* α-cristobalite SiO2(101) surface with 4.9 single silanol groups per nm², band of the rock of CH2 bonded to two C (mixed with the C-C stretch of CH2 bonded to two C; the 3rd highest in wavenumber of 5 such; one mode per cell) at the reacting site after the step O-H* + Ir(EtCp)(cod) → O-Ir(cod)* + EtCpH (cod = 1,5-cyclooctadiene), supercell cross-section 1.6 nm²: r²SCAN+rVV10 (remark: the product may have lower forms) share of the named motion in the band 30 %